Simulation summary

r2SCAN gives rhombohedral calcium zinc silicide Ca2Zn3Si [R-3m, no. 166] (remark: without LO-TO splitting) a highest zone-center phonon frequency of 231 cm-1.

AM05 gives orthorhombic Cu2 Hg1 Se2 Te2 Ti1 [Fmm2, no. 42] (remark: doubtful: it includes the strain energy of another functional's geometry) a formation energy of -0.3 eV/atom.